Acetone adsorbed on clean W(110) surface (1.13 nm² cell) was studied in r2SCAN+rVV10 (remark: the adsorbed molecule has a nearly broken bond), where its shortest distance from the molecule's C to the surface's W equals 2.18 Å, its shortest distance from the molecule's O to the surface's W equals 2.12 Å, its Δd_max(C–O)/d0 upon adsorption equals 24 % and its net Bader charge of the adsorbed molecule equals -0.99 e.